| formula | system | functional | dTS(O–C) of the bond cleaved in the reaction [Å] | lower bound on ν_imag of the transition state [cm-1] |
|---|---|---|---|---|
| Co (0001), bare | reaction C2H5O* → C2H5* + O* at a full inhibitor layer of ethanol (bound by EtOH → C2H5O* + ½ H2; 5.4 per nm²), 1.47 nm² surface unit cell | r²SCAN+rVV10 | 2.00 | 530 |